First-principles data

Within r²SCAN+rVV10//rev-vdW-DF2, the reaction WCl6(g) + 3 CH3CH(CH3)OH(g) → W(s) + 3 CH3C(CH3)O(g) + 6 HCl(g) (remark: this method missed its lab check, putting depositions too far uphill) is found to have an electronic energy change of the reaction, ΔE of 3.72 eV, a reaction free energy at 200 °C with each gas at 1 bar of -0.68 eV, a reaction free energy at 300 °C with each gas at 1 bar of -1.44 eV and a reaction free energy at 400 °C with each gas at 1 bar of -2.21 eV.
Within optB88-vdW//rev-vdW-DF2, the reaction Al(CH3CH(CH2)CH3)3(g) + 1/4 [CuCl]4(g) → Cu(s) + Al(CH3CH(CH2)CH3)2Cl(g) + CH3C(CH2)CH3(g) + 1/2 H2(g) (remark: this method missed its lab check, putting depositions too far uphill) is found to have an electronic energy change of the reaction, ΔE of -0.60 eV, a reaction free energy at 200 °C with each gas at 1 bar of -1.62 eV, a reaction free energy at 300 °C with each gas at 1 bar of -1.80 eV and a reaction free energy at 400 °C with each gas at 1 bar of -1.99 eV.
the reaction 3 MoO2Br2(g) + 8 NH3(g) → MoN(s) + 2 MoOBr3(g) + 8 H2(g) + 7/2 N2(g) + 4 H2O(g) was studied in RPBE//rev-vdW-DF2 (remark: this method missed its lab check, putting depositions too far uphill), where its electronic energy change of the reaction, ΔE equals 6.79 eV, its reaction free energy at 200 °C with each gas at 1 bar equals 1.25 eV, its reaction free energy at 300 °C with each gas at 1 bar equals 0.46 eV and its reaction free energy at 400 °C with each gas at 1 bar equals -0.36 eV.
Within rev-vdW-DF2, the reaction Zr(CH3)2Cp2(g) + 2 SiH3N(CH3)2(g) → ZrSi2(s) + 2 CH3NCH2(g) + 6 C2H4(g) (remark: this method missed its lab check, putting depositions too far uphill) is found to have an electronic energy change of the reaction, ΔE of 3.77 eV, a reaction free energy at 200 °C with each gas at 1 bar of 0.15 eV, a reaction free energy at 300 °C with each gas at 1 bar of -0.61 eV and a reaction free energy at 400 °C with each gas at 1 bar of -1.36 eV.
Within RPBE//rev-vdW-DF2, the reaction 13/6 [Al(N(CH3)2)3]2(g) + ZrCl4(g) → ZrAl3(s) + 4/3 AlCl3(g) + 13 CH3NCH2(g) + 13/2 H2(g) (remark: this method missed its lab check, putting depositions too far uphill) is found to have an electronic energy change of the reaction, ΔE of 16.74 eV, a reaction free energy at 200 °C with each gas at 1 bar of 1.15 eV, a reaction free energy at 300 °C with each gas at 1 bar of -1.59 eV and a reaction free energy at 400 °C with each gas at 1 bar of -4.33 eV.
Within r²SCAN+rVV10//rev-vdW-DF2, the reaction Pt(CH3)3Cp(g) + CH3CH2I(g) + 2 H2(g) → Pt(s) + CpH(g) + C2H4(g) + 3 CH4(g) + HI(g) (remark: this method missed its lab check, putting depositions too far uphill) is found to have an electronic energy change of the reaction, ΔE of -2.27 eV, a reaction free energy at 200 °C with each gas at 1 bar of -3.48 eV, a reaction free energy at 300 °C with each gas at 1 bar of -3.75 eV and a reaction free energy at 400 °C with each gas at 1 bar of -3.99 eV.
Within RPBE//rev-vdW-DF2, the reaction ScCp2Cl(g) + 5/14 Si3H8(g) → ScSi(s) + 2 CpH(g) + 1/14 SiCl2(g) + 6/7 HCl(g) (remark: this method missed its lab check, putting depositions too far uphill) is found to have an electronic energy change of the reaction, ΔE of 2.16 eV, a reaction free energy at 200 °C with each gas at 1 bar of 1.21 eV, a reaction free energy at 300 °C with each gas at 1 bar of 1.01 eV and a reaction free energy at 400 °C with each gas at 1 bar of 0.82 eV.
the reaction MoH2Cp2(g) + 1/3 NH3(g) → Mo(s) + 1/4 CH2CHCCH(g) + 3 CH3CCH(g) + 1/6 N2(g) was studied in r²SCAN+rVV10//rev-vdW-DF2 (remark: this method missed its lab check, putting depositions too far uphill), where its electronic energy change of the reaction, ΔE equals 4.99 eV, its reaction free energy at 200 °C with each gas at 1 bar equals 2.81 eV, its reaction free energy at 300 °C with each gas at 1 bar equals 2.38 eV and its reaction free energy at 400 °C with each gas at 1 bar equals 1.94 eV.
Within RPBE//rev-vdW-DF2, the reaction Ni(acac)2(g) + 8 H2O2(g) → Ni(s) + 10 CO2(g) + 15 H2(g) (acac: acetylacetonate) (remark: this method missed its lab check, putting depositions too far uphill) is found to have an electronic energy change of the reaction, ΔE of -20.60 eV, a reaction free energy at 200 °C with each gas at 1 bar of -32.68 eV, a reaction free energy at 300 °C with each gas at 1 bar of -34.58 eV and a reaction free energy at 400 °C with each gas at 1 bar of -36.50 eV.
Within rev-vdW-DF2, the reaction Ti(CH3CH(CH3)O)4(g) → Ti(s) + 3 CH3C(CH3)O(g) + CH3CH2CH3(g) + H2O(g) (remark: this method missed its lab check, putting depositions too far uphill) is found to have an electronic energy change of the reaction, ΔE of 5.70 eV, a reaction free energy at 200 °C with each gas at 1 bar of 2.18 eV, a reaction free energy at 300 °C with each gas at 1 bar of 1.51 eV and a reaction free energy at 400 °C with each gas at 1 bar of 0.86 eV.
Within optB88-vdW//rev-vdW-DF2, the reaction Ir(CH2CHCHCH2)Cp(g) + 2/11 (CH3)3CNH2(g) → Ir(s) + CpH(g) + 25/22 CH2CHCHCH2(g) + 2/11 HCN(g) (remark: this method missed its lab check, putting depositions too far uphill) is found to have an electronic energy change of the reaction, ΔE of 0.01 eV, a reaction free energy at 200 °C with each gas at 1 bar of -1.09 eV, a reaction free energy at 300 °C with each gas at 1 bar of -1.30 eV and a reaction free energy at 400 °C with each gas at 1 bar of -1.51 eV.
Within RPBE//rev-vdW-DF2, the reaction 5 TaI5(g) + 3 N2H4(g) → Ta5N6(s) + 6 H2(g) + 25/2 I2(g) (remark: this method missed its lab check, putting depositions too far uphill) is found to have an electronic energy change of the reaction, ΔE of 5.25 eV, a reaction free energy at 200 °C with each gas at 1 bar of -1.96 eV, a reaction free energy at 300 °C with each gas at 1 bar of -3.10 eV and a reaction free energy at 400 °C with each gas at 1 bar of -4.24 eV.